Computed values

| compound | symmetry | case | theory | result |
|---|---|---|---|---|
| ZrS2 (zirconium disulphide) | P2_1/c, No. 14 | (001) slab, 12.4 Å film | HSE06@PBE | calculated lowest direct band-gap energy E_dir 2.183 eV |
| NbWTe4 | Pmn21 | sheet, 2 layers | PBE+D3(BJ) | mean density of states in a window of roughly ±0.2 eV centred on E_F 0.394 states/eV per atom |